NaLi2SeCl (I4mm, no. 107) / DFT-HSE06 / theoretical band gap 3.45 eV
Sr2Pt3Sn (R-3m, no. 166), cell parameters taken from Sr2Rh3Sn / DFT-PBEsol / electron-phonon resistivity at 300 K 17.9 micro-ohm cm
ScZrAg4Ga2 (P-6m2, no. 187) / r²SCAN+SOC / density of states within about 0.2 eV of the Fermi energy 0.294 states/eV per atom
BeZn3TeS3 (R3m, no. 160) / DFT-PBEsol / lowest q = 0 optical phonon frequency ν_opt (minus sign if imaginary) 78.14 1/cm / mean clamped-ion dielectric constant 6.696 / zero-frequency electronic refractive index (directional average) 2.588